crystal; symmetry; theory; magnetic moment [μB/atom]
DyVO4; I41/amd; r2SCAN; 0.83
Co1 La1 Pt1; No. 74; r2SCAN; 0.43